At the rev-vdW-DF2 level, adsorbed NH$_{3}$ on Ir(211) bearing 1.6 preadsorbed 1,1,1,5,5,5-hexafluoroacetylacetonate (hfac) groups per nm² (1.82 nm² cell, hfac: hexafluoroacetylacetonate) shows a shortest bond from adsorbate N to surface Ir of 2.14 Å and a longest N-H bond length within the adsorbate of 1.03 Å.